Task: estimate the hybrid DFT (HSE06) result for FeGe4La2 in Amm2, no. 38.
Answer: net moment 0.39 μB/atom

Q: What does DFT-LDA give for the Cs2H6Si (110) surface in Fm-3m, no. 225 (8.9 Å film) (remark: doubtful: it includes the strain energy of another functional's geometry)?
A: The surface energy is 0.34 J/m2.

Q: What does DFT (r2SCAN) give for the Cu3Ni6SbSn2 (10-10) surface in P-3m1, no. 164 (3.6 Å film)?
A: The surface energy is 1.58 J/m2.

Q: What does TM give for a two-dimensional (2D) nanosheet of orthorhombic BrTl (1 layer)?
A: The electron affinity is 2.14 eV.

Task: estimate the DFT (PBEsol) result for NiPdSb4 in P2_1/c, no. 14.
Answer: calculated band gap 0.00 eV

Task: estimate the hybrid DFT (HSE06) result for the (100) surface of CaZnGa3 in I-4m2 (8.3 Å film).
Answer: density of states within about 0.2 eV of the Fermi level 0.313 states/eV per atom

Task: estimate the HSE06+D3(BJ) result for Hf4SSe3Te4 in Pm, no. 6.
Answer: calculated widest gap near the Fermi level 0.208 eV and calculated gap between filled and empty levels 0.208 eV

Q: What does DFT (PBEsol) give for Ni4Si4Zr3 in Immm, no. 71?
A: The energy of formation is -0.97 eV/atom.

Q: What does GAM give for C incorporated on the N sublattice (site 5 of 8) in In3N8Sc4Y in Pm, no. 6 (1 in 16)?
A: The calculated widest gap near the Fermi level is 0.866 eV and the calculated gap between filled and empty levels is 0.000 eV.

Task: estimate the DFT (r2SCAN) result for MgRh2Si in Cmcm, no. 63.
Answer: density of states within about 0.4 eV of the Fermi level 0.485 states/eV per atom

Q: What does hybrid DFT (HSE06) give for a neutral Se vacancy (site 3 of 5) in MgSSe5Zn5 in Pm, no. 6 (24-atom cell)?
A: The calculated widest gap near the Fermi level is 1.814 eV and the calculated gap between filled and empty levels is 1.814 eV.

Q: What does HSEsol give for P3Sc4Se in Pm-3m, no. 221?
A: The Poisson's ratio (Hill average) is 0.217, the longitudinal speed of sound in a polycrystal is 7.275 km/s, the transverse speed of sound in a polycrystal is 4.371 km/s and the elastic Debye temperature is 544.6 K.

Task: estimate the HISS result for the Ga2O7V2 (110) surface in C2/m, no. 12 (9.7 Å film) (remark: doubtful: it includes the strain energy of another functional's geometry).
Answer: surface energy 0.32 J/m2

Task: estimate the hybrid DFT (HSE06) result for a neutral Ti vacancy (14-fold site) in IrOTi3 in I4/mcm, no. 140 (30-atom cell, from the pure elements) (remark: doubtful: it includes the strain energy of another functional's geometry).
Answer: defect formation energy 2.15 eV

Task: estimate the HSE06+D3(BJ) result for Se8Sn2TaV in P2/m, no. 10.
Answer: net moment 0.13 μB/atom

Task: estimate the DFT (r2SCAN) result for P incorporated on the S sublattice (3-fold site) in Mo6S8Sr in R-3, no. 148 (1 in 16).
Answer: density of states within about 0.4 eV of the Fermi level 0.475 states/eV per atom

Q: What does DFT (PBEsol) give for a neutral Zr vacancy in CrN5Ti2Zr2 in I4/mmm, no. 139 (50-atom cell)?
A: The density of states within about 0.4 eV of the Fermi level is 0.369 states/eV per atom, the spin polarisation near the Fermi level is 7.86 %, the net spin moment of the cell is 13.33 μB and the largest spin moment on one atom is 2.318 μB.

Task: estimate the PBEsol+DMFT result for Be substituting for Ru in B2 RuAl in Pm-3m (1 in 16).
Answer: largest lasting moment of a d shell in the paramagnet 0.123 μB and largest instantaneous moment of a d shell 1.393 μB

Task: estimate the Stillinger-Weber (force field) result for the Cd2STe (11-20) surface in R3m, no. 160 (8.7 Å film).
Answer: surface energy 0.66 J/m2

Q: What does TM give for ScHfSb in P4/nmm?
A: The density of states within about 0.4 eV of the Fermi level is 0.797 states/eV per atom.

Q: What does hybrid DFT (HSE06) give for Ga incorporated on the Al sublattice in Al2CuLiSe4 in I-42m, no. 121 (1 in 8) (remark: doubtful: it includes the strain energy of another functional's geometry)?
A: The substitution energy is 0.76 eV.

Task: estimate the DFT (PBEsol) result for As2B5PSb2 in Imm2, no. 44 (remark: doubtful: the gap is so narrow that the bands may be inverted).
Answer: hole mass (harmonic mean over directions) 0.232 m_e

Q: What does PET-OMat-S (machine-learned potential) give for a neutral Rh vacancy in AgMg3Rh in Cmcm, no. 63 (30-atom cell, from the pure elements)?
A: The defect formation energy is 1.23 eV.

Q: What does PBEsol+DMFT give for a neutral N vacancy (next to 1 Cr and 5 Ti) in Ti4CrCN4 in C2/m (30-atom cell) (remark: not the ground state)?
A: The largest lasting moment of a d shell in the paramagnet is 1.645 μB and the largest instantaneous moment of a d shell is 2.388 μB.

Q: What does r²SCAN+SOC give for the RhTa (001) surface in P2/m, no. 10 (18.1 Å film)?
A: The calculated band gap is 0.00 eV.
As measured, bulk RhTa (phase not stated) has a band gap of 0 eV (a metal, no gap).

Task: estimate the DFT (r2SCAN) result for a neutral Te vacancy (site 6 of 6) in BeHg2Te3 in P3m1 (36-atom cell).
Answer: net spin moment of the cell 0.000 μB and largest spin moment on one atom 0.000 μB

Q: What does DFT-LDA give for a neutral Cu vacancy in CuSb3Zr2 in P-4m2, no. 115 (24-atom cell)?
A: The density of states within about 0.4 eV of the Fermi level is 0.557 states/eV per atom.

Task: estimate the vdW-DF-cx result for Ba4C4BrCl in C2.
Answer: energy of formation -0.93 eV/atom

Q: What does r²SCAN+rVV10 give for a neutral In vacancy in a sheet of InNbO3 (30-atom cell) (remark: doubtful)?
A: The electron affinity is 4.76 eV.

Q: What does SG4 give for Ru6V5Zn in Cmmm, no. 65?
A: The density of states within about 0.4 eV of the Fermi level is 1.081 states/eV per atom.

Q: What does DFT (r2SCAN) give for a neutral As vacancy (4-fold site) in As3Be4Rb in P4/mmm, no. 123 (32-atom cell)?
A: The mean outward shift of the defect site's first shell of neighbours is -0.123 Å and the largest shift of a host atom is 0.135 Å.

Q: What does hybrid DFT (HSE06) give for Ga4SSe3Te2 in Cm, no. 8?
A: The energy of formation is -0.64 eV/atom.